First-principles data

Compound & Symmetry & Method & Result & measured \\
\hline
Gd2Ti2O7 & Fd-3m & r2SCAN meta-GGA & crystal density 6.58 g/cm^3; E$_{compound}$ − E$_{competing}$ phases -7 meV per atom; energy of cohesion 6.98 eV/atom & density = 6660 kg/m³, or 6.66 g/cm³ \\
monoclinic Ca$_6$RuBi$_2$ & P2$_1$/c & r2SCAN meta-GGA & crystal density 4.23 g/cm^3; E$_{compound}$ − E$_{competing}$ phases 181 meV per atom; energy of cohesion 3.04 eV/atom; DOS at E$_F$ 0.11 per eV per atom & - \\